DFT results

Crystal  Space group  Method  Remark  Formation energy [eV per atom]
Ti4WPd3  P4/mmm  r2SCAN+SOC  -  -0.40
Rh4PtAl5  P4/mmm  LDA  doubtful: it includes the strain energy of another functional's geometry  -1.06
CsKHgTe  F4̄3m, no. 216  PBEsol  -  -0.72
BSiGeP  Cc  r2SCAN+SOC  doubtful: it includes the strain energy of another functional's geometry  -0.11
KIrTe₂  P3̄m1, no. 164  optB88-vdW  -  -0.49
RbTlSe  R3m, no. 160  revTPSS  doubtful: it includes the strain energy of another functional's geometry  -0.72
Ti₂Nb₂CN₃  Amm2, no. 38  HSE06  doubtful: it includes the strain energy of another functional's geometry  -1.04
In₄BSb₅  Imm2, no. 44  PBEsol  -  0.12
CrCo₃  Pm3̄m, no. 221  HSE06  -  -0.02
Mg2GeTe4  I-42m  PBEsol  -  -0.42
Cs2RbWBr6  Fm-3m  r2SCAN  -  -1.37
HfNb₂Pt  P4₂/mmc, no. 131  LDA  -  -0.50
Cu2GaBSe4  I-4  PBEsol  -  -0.28
InGa3VSb5  R3m  WC  doubtful: it includes the strain energy of another functional's geometry  0.08
MoPdGe  P-62m  MACE-MPA-0 (machine-learned potential)  doubtful: it relaxed to a cell whose proportions differ from the given one's by over 8%  -0.17
SrHfCu₄Al₂  P6̄m2, no. 187  rVV10  -  -0.23
W₂AuPd₃  Pmm2, no. 25  PET-MAD-S 1.6 (machine-learned potential)  -  0.06
Sc₃Al₂GaN₆  P3m1, no. 156  rev-vdW-DF2  -  -1.45
BaMgCu2P2  P-3m1  LDA  -  -0.66
KScTeSe  P1, no. 1  r2SCAN+D3(BJ)-ATM  doubtful: it includes the strain energy of another functional's geometry  -1.69
MgHgZnS₃  Pmm2, no. 25  r2SCAN  -  -0.95
TiMoCN  P31m, no. 157  PET-OMAD-S (machine-learned potential)  -  -0.59
Mg₃CuNi₂In₃  P6̄2m, no. 189  optB88-vdW  -  -0.12
Mg2SiGeP3Bi  P1  r2SCAN+SOC  -  -0.28